Simulation summary

AgBiTe2 (silver bismuth telluride) [R-3m, #166] / r2SCAN+rVV10 / density: 8.18 g/cc / energy above the lowest-energy combination of other phases: 13 meV/atom / energy of cohesion: 2.87 eV atom⁻¹; vs expt.: AgBiTe2 (room-temperature phase, hexagonal): density = 8.3 g/cm³ (298 K, not thermodynamically stable, X-ray)
intermetallic GdFe4Be2Al6 [Immm, #71] / r²SCAN / atomic volume: 14 Å³/atom
LuHfNbO6 (lutetium hafnium niobium oxide) [Pc, #7] / GGA-PBE / heat of formation: -3.2 eV atom⁻¹
Rb2LuCl5 (rubidium lutetium chloride) [Fddd, #70] / GGA-PBE / density: 2.67 g/cc / energy above the lowest-energy combination of other phases: 51 meV/atom / energy of cohesion: 3.75 eV atom⁻¹
POI2Br [P-1, #2] / rev-vdW-DF2 / lattice energy: 82.6 kJ/mol
KGdO2 (potassium gadolinium oxide) [R-3m, #166] / r2SCAN+rVV10 / magnetic moment per atom: 0.0 μB per atom
Ag(NO2)2 [C2/m, #12] / HSE / calculated energy gap: 0.7 eV
Ti2InB2 (titanium indium boride) [P-6m2, #187] / r²SCAN / magnetic moment per atom: 0.0 μB per atom
CaNi2GeSi [I4mm, #107] / r²SCAN / atomic volume: 16 Å³/atom
CsCaP (cesium calcium phosphide) [P4/nmm, #129] / HSE / calculated energy gap: 2.4 eV
SrNi2SiP3 [P42/mmc, #131] / r²SCAN / heat of formation: -0.6 eV atom⁻¹
Rb2AuSb (rubidium gold antimonide) [Cmcm, #63] / GGA-PBE / density: 5.16 g/cc / energy above the lowest-energy combination of other phases: -68 meV/atom / energy of cohesion: 2.32 eV atom⁻¹
K3SbS2F4 [C2, #5] / r²SCAN / magnetic moment per atom: 0.0 μB per atom
LaPt2 [P6/mmm] / r²SCAN (remark: the magnetic order is undecided) / maximum local magnetic moment: 0.14 μB / saturation magnetic polarisation Js: 0.05 T / magnitude of the spin polarization at the Fermi level: 18 % / energy of the lowest non-ferromagnetic order relative to the ferromagnetic state: 2 meV per magnetic atom
SrI2 (strontium iodide) [C2/m, #12] / HSE / calculated energy gap: 5.0 eV
Ca3Co2O5Br2 [I4/mmm, #139] / r2SCAN linear response, Monte Carlo / linear-response Néel temperature TN: 615 K